DFT results

tetragonal MnBeZn₂O₄ [I-42m, No. 121], -2.4% strain along the [110] axis, no transverse cell relaxation; CAM-B3LYP; lowest ω_opt(Γ) (< 0 if imaginary): 158.7 cm⁻¹
β-BaHfP₂O₈; SevenNet-0+D3(BJ) (machine-learned potential); lowest ω_opt(Γ) (< 0 if imaginary): -59.66 cm⁻¹
hexagonal CsSrCO₃F [P-6m2, No. 187], under biaxial strain of +1.5% in the (11-20) plane, other dimensions fixed; r2SCAN; lowest ω_opt(Γ) (< 0 if imaginary): 84.83 cm⁻¹; mean electronic dielectric constant ε∞: 2.409; long-wavelength index of refraction (isotropic average): 1.552
rhombohedral Zr₂GeC [R-3m, No. 166]; PET-MAD-S 1.6 (machine-learned potential); lowest ω_opt(Γ) (< 0 if imaginary): 138.0 cm⁻¹
tetragonal LiIn₂BiS₂ [I-4m2, No. 119]; PET-OMat-S (machine-learned potential) (remark: metallic, and in good metals electrons carry most of the heat; the lattice part leaves out scattering by electrons, so may be too high); lowest ω_opt(Γ) (< 0 if imaginary): 22.52 cm⁻¹; isotropic average of the lattice thermal conductivity tensor at 300 K: 1.887 W/(m K); lattice thermal conductivity κ⊥ (normal to c) at 300 K: 2.439 W/(m K); average lattice thermal conductivity of the isotopically pure crystal at 300 K: 1.888 W/(m K)
FeSi-type CrSi; HSE12s; lowest ω_opt(Γ) (< 0 if imaginary): -206.2 cm⁻¹
CaRuCdH6 [Cm], on the lattice of BaRuCdH6; PBEsol; lowest ω_opt(Γ) (< 0 if imaginary): 98.58 cm⁻¹; mean electronic dielectric constant ε∞: 5.259; long-wavelength index of refraction (isotropic average): 2.293
tetragonal BaMgAu [P4/nmm, No. 129]; HISS (remark: doubtful: it relaxed to a cell whose proportions differ from the given one's by over 8%); lowest ω_opt(Γ) (< 0 if imaginary): 45.88 cm⁻¹
rhombohedral Pt₂Au₃ [R-3m, No. 166]; EAM (force field); lowest ω_opt(Γ) (< 0 if imaginary): 28.00 cm⁻¹
NiGe [P213], on the lattice of NiSi; PET-MAD-S 1.6 (machine-learned potential); lowest ω_opt(Γ) (< 0 if imaginary): 121.5 cm⁻¹
Ga5N2As3 [R3m], at 12 GPa; r2SCAN; lowest ω_opt(Γ) (< 0 if imaginary): 40.49 cm⁻¹
orthorhombic K₃AlP₂ [Ibam, No. 72], (001) in-plane biaxial strain of +0.8%; r2SCAN; lowest ω_opt(Γ) (< 0 if imaginary): 65.60 cm⁻¹